DFT results

* ordered AlP₀.₂As₀.₄Sb₀.₄ (space group Imm2, no. 44): HSE12s (remark: without LO-TO splitting) highest Γ-point phonon frequency 418 cm-1
* ordered Mg₀.₅Hg₀.₅S (space group R3̄m, no. 166): r2SCAN meta-GGA (remark: without LO-TO splitting) highest Γ-point phonon frequency 389 cm-1
* TiTa₂Nb₂ (space group C2/m, no. 12): DFT (PBEsol) (remark: without LO-TO splitting) highest Γ-point phonon frequency 186 cm-1
* Zr₂FeZn (space group P4/mmm, no. 123): r2SCAN meta-GGA (remark: without LO-TO splitting) highest Γ-point phonon frequency 213 cm-1
* Ta₄Pd₅Pt (space group Cmmm, no. 65): DFT (PBEsol) (remark: without LO-TO splitting) highest Γ-point phonon frequency 208 cm-1
* ordered W₀.₅Mo₀.₅Si₀.₅Ge₁.₅ (space group Cm, no. 8), -0.5% uniaxial deformation along [100]: DFT (PBEsol) (remark: without LO-TO splitting) highest Γ-point phonon frequency 352 cm-1
* ZrAu₂Zn (space group P4/mmm, no. 123): MACE-MPA-0 (machine-learned potential) (remark: without LO-TO splitting) highest Γ-point phonon frequency 153 cm-1
* LaFe2In2B (space group P4/mmm): DFT (PBEsol) (remark: without LO-TO splitting) highest Γ-point phonon frequency 516 cm-1
* NiAu2CuSn2 (space group Immm), +0.75% uniaxial strain along [001]: PET-OMat-S (machine-learned potential) (remark: without LO-TO splitting) highest Γ-point phonon frequency 178 cm-1
* Y₂AlN₃ (space group Immm, no. 71), +0.8% equibiaxial strain in (010): r2SCAN meta-GGA (remark: without LO-TO splitting) highest Γ-point phonon frequency 583 cm-1
* YGaAl3N5 (space group Imm2): PET-OMat-S (machine-learned potential) (remark: without LO-TO splitting) highest Γ-point phonon frequency 765 cm-1
* CuPS₃ (space group P4₂/mnm, no. 136): r2SCAN+D4 (remark: without LO-TO splitting) highest Γ-point phonon frequency 575 cm-1
* RuIn₃ (space group P4₂/mnm, no. 136), uniaxial strain ∥ [110]: +2.4%, transverse dimensions constant: MACE-MPA-0 (machine-learned potential) (remark: without LO-TO splitting) highest Γ-point phonon frequency 218 cm-1
* ordered K₀.₅Na₀.₅ZnP (space group P3̄m1, no. 164): DFT (PBEsol) (remark: without LO-TO splitting) highest Γ-point phonon frequency 335 cm-1
* MgZn4S2Se3 (space group R3m): r2SCAN meta-GGA (remark: without LO-TO splitting) highest Γ-point phonon frequency 357 cm-1
* Cu3NiAl8 (space group Pm-3m): r2SCAN meta-GGA (remark: without LO-TO splitting) highest Γ-point phonon frequency 335 cm-1
* Ti₂Ni (space group I4/mmm, no. 139), in the unit cell of Ti₂Pd: HSE06 hybrid DFT (remark: without LO-TO splitting) highest Γ-point phonon frequency 292 cm-1
* SrBiBS₄ (space group C2/m, no. 12), +2.4% equibiaxial strain in (100): DFT (PBEsol) (remark: without LO-TO splitting) highest Γ-point phonon frequency 881 cm-1
* BeInAlSe₄ (space group I4̄, no. 82): r2SCAN meta-GGA (remark: without LO-TO splitting) highest Γ-point phonon frequency 487 cm-1
* MgTiCuZn (space group F4̄3m, no. 216), +2% equibiaxial strain in (110): SevenNet-l3i5 (machine-learned potential) (remark: without LO-TO splitting) highest Γ-point phonon frequency 268 cm-1
* Mg3HgO4 (space group P3m1): PET-OMAD-S (machine-learned potential) (remark: without LO-TO splitting) highest Γ-point phonon frequency 632 cm-1
* BaMgAu (space group P6̄m2, no. 187): PET-OMAD-S (machine-learned potential) (remark: without LO-TO splitting) highest Γ-point phonon frequency 224 cm-1
* Sb3Se2 (space group R-3m): r2SCAN meta-GGA (remark: without LO-TO splitting) highest Γ-point phonon frequency 186 cm-1
* SnHfV₂S₈ (space group P2/m, no. 10): r2SCAN+D3(BJ) (remark: without LO-TO splitting) highest Γ-point phonon frequency 351 cm-1
* ordered ScIn₀.₅Ga₀.₅O₃ (space group P3̄m1, no. 164), external pressure of 3 GPa: r2SCAN meta-GGA (remark: without LO-TO splitting) highest Γ-point phonon frequency 679 cm-1
* Ba₂LaTaO₆ (space group C2/m, no. 12), -3% equibiaxial strain in (001): r2SCAN meta-GGA (remark: without LO-TO splitting) highest Γ-point phonon frequency 801 cm-1
* B2 cesium hydride: HSE06 hybrid DFT (remark: without LO-TO splitting) highest Γ-point phonon frequency 314 cm-1
* MgNaAgSnS₄ (space group I4̄, no. 82), +0.8% uniaxial deformation along [001]: DFT (PBEsol) (remark: without LO-TO splitting) highest Γ-point phonon frequency 344 cm-1
* MoZn₂Al (space group P4/mmm, no. 123), shear strain of +1.5% between the [100] and [001] directions: PET-OMAD-S (machine-learned potential) (remark: without LO-TO splitting) highest Γ-point phonon frequency 338 cm-1
* beta-MoB (space group Cmcm), -0.8% biaxial strain in the (001) plane: DFT (PBEsol) (remark: without LO-TO splitting) highest Γ-point phonon frequency 693 cm-1
* Zr₂TiRh₉ (space group P3̄m1, no. 164): DFT (PBEsol) (remark: without LO-TO splitting) highest Γ-point phonon frequency 242 cm-1
* ordered Ga₀.₇₅Al₀.₂₅P₀.₅Sb₀.₅ (space group Cmm2, no. 35), +3% uniaxial deformation along [001]: SevenNet-0 (machine-learned potential) (remark: without LO-TO splitting) highest Γ-point phonon frequency 365 cm-1